Simulation summary

Formula & Space group & System & Functional & Remark & Result \\
\hline
NbW3SSe7 & P3m1 & +2% uniaxial strain along [1-100] & PBE+D3(BJ) & - & energy relative to the unstrained structure 4.079 meV atom⁻¹; σ_uniaxial (tensile > 0) 3.389 GPa \\
Ta₂WC₃ & #12 & -2.4% uniaxial strain along [010] & GGA-PBEsol & doubtful & energy relative to the unstrained structure 8.964 meV atom⁻¹ \\
CdMnS2 & C2/m & +2% biaxial strain in the (001) plane & PET-OMat-S (machine-learned potential) & - & energy relative to the unstrained structure 6.275 meV atom⁻¹; half-trace of the in-plane stress tensor (compression negative) 2.608 GPa \\
CsCuBr₃ & #20 & -1.5% biaxial strain in the (010) plane & r²SCAN & - & energy relative to the unstrained structure 1.455 meV atom⁻¹; half-trace of the in-plane stress tensor (compression negative) -0.457 GPa \\
Pt₃Se₄S₂ & #146 & -1% biaxial strain in the (0001) plane & PBE+D3(BJ) & - & energy relative to the unstrained structure 2.349 meV atom⁻¹; half-trace of the in-plane stress tensor (compression negative) -2.050 GPa \\
rock-salt CaO & - & +2% biaxial strain in the (001) plane & WC & - & energy relative to the unstrained structure 8.452 meV atom⁻¹; half-trace of the in-plane stress tensor (compression negative) 4.804 GPa \\
Bi₄AsO₄Br & #12 & -2% biaxial strain in the (001) plane & GGA-PBE & - & energy relative to the unstrained structure 6.663 meV atom⁻¹; half-trace of the in-plane stress tensor (compression negative) -2.543 GPa \\
TaNbN₂ & #25 & +1.2% biaxial strain in the (100) plane & PET-MAD-S 1.6 (machine-learned potential) & - & energy relative to the unstrained structure 6.041 meV atom⁻¹; half-trace of the in-plane stress tensor (compression negative) 7.393 GPa \\
Ba3BPO3 & P63/mmc & +2% biaxial strain in the (0001) plane & GGA-PBE & - & energy relative to the unstrained structure 6.579 meV atom⁻¹; half-trace of the in-plane stress tensor (compression negative) 2.195 GPa \\
Mo₂S₂SeTe & #156 & -2% uniaxial strain along [0001] & PBE+D2 & - & energy relative to the unstrained structure 1.539 meV atom⁻¹; σ_uniaxial (tensile > 0) -1.427 GPa \\
InGaNAs & R3m & +4.5% shear strain between [0001] and [1-100] & MACE-MPA-0 (machine-learned potential) & - & energy relative to the unstrained structure 2.678 meV atom⁻¹; shear stress component 0.978 GPa \\
WMo₃S₆Se₂ & #156 & +3% biaxial strain in the (0001) plane & PET-OMAD-S+D3(BJ) (machine-learned potential) & - & energy relative to the unstrained structure 25.88 meV atom⁻¹; half-trace of the in-plane stress tensor (compression negative) 7.815 GPa \\
W3MoO12 & Pmm2 & +1.5% uniaxial strain along [010] & HSE06 & doubtful: it includes the strain energy of another functional's geometry & energy relative to the unstrained structure 4.743 meV atom⁻¹ \\
SnGeSi₄ & #44 & -0.75% biaxial strain in the (001) plane & PET-OMat-S (machine-learned potential) & - & energy relative to the unstrained structure 1.037 meV atom⁻¹; half-trace of the in-plane stress tensor (compression negative) -0.958 GPa \\
Ga₃AlN₂P₂ & #156 & +2% biaxial strain in the (11-20) plane, other dimensions held & PET-OMat-S (machine-learned potential) & - & energy relative to the unstrained structure 9.428 meV atom⁻¹; half-trace of the in-plane stress tensor (compression negative) 4.484 GPa \\
MgZnO₂ & #156 & -1.5% biaxial strain in the (11-20) plane & rigid-ion Morse (force field) & - & energy relative to the unstrained structure 1.979 meV atom⁻¹; half-trace of the in-plane stress tensor (compression negative) -1.683 GPa \\
FeRu & #123 & +0.5% uniaxial strain along [100] & SevenNet-l3i5 (machine-learned potential) & - & energy relative to the unstrained structure 0.156 meV atom⁻¹; σ_uniaxial (tensile > 0) 0.765 GPa \\
PbFCl-type ZrOS & - & +0.75% biaxial strain in the (001) plane & PET-OMat-S (machine-learned potential) & - & energy relative to the unstrained structure 1.399 meV atom⁻¹; half-trace of the in-plane stress tensor (compression negative) 2.181 GPa \\
Zr₂Al₃C₄ & #194 & +1.5% shear strain between [0001] and [11-20] & PET-MAD-S 1.6 (machine-learned potential) & - & energy relative to the unstrained structure 1.376 meV atom⁻¹; shear stress component 2.431 GPa \\
Sr₂HfTiO₆ & #87 & -1.5% biaxial strain in the (001) plane, other dimensions held & vdW-DF2 & - & energy relative to the unstrained structure 6.914 meV atom⁻¹; half-trace of the in-plane stress tensor (compression negative) -5.571 GPa \\
Al₃PAs₂ & #156 & +1.5% biaxial strain in the (0001) plane & GFN1-xTB (tight binding) & - & energy relative to the unstrained structure 4.085 meV atom⁻¹; half-trace of the in-plane stress tensor (compression negative) 1.982 GPa \\
zinc-blende InP & F-43m & -1.2% biaxial strain in the (110) plane & GFN1-xTB (tight binding) & - & energy relative to the unstrained structure 2.678 meV atom⁻¹; half-trace of the in-plane stress tensor (compression negative) -1.352 GPa \\
ReTcB₄ & #12 & +0.75% biaxial strain in the (001) plane & MACE-MPA-0 (machine-learned potential) & - & energy relative to the unstrained structure 2.087 meV atom⁻¹; half-trace of the in-plane stress tensor (compression negative) 4.848 GPa \\
Cd₂TeSe & #115 & -1.2% biaxial strain in the (110) plane & PET-OMat-S (machine-learned potential) & - & energy relative to the unstrained structure 1.260 meV atom⁻¹; half-trace of the in-plane stress tensor (compression negative) -0.501 GPa \\